Computed values

According to DFT-PBEsol, Zn6Se2TeS3 (P1) has a softest optical mode frequency at q = 0 (negative if unstable) of 56.67 1/cm, a mean electronic dielectric constant ε_∞ of 7.107 and a direction-averaged n(0) of 2.666.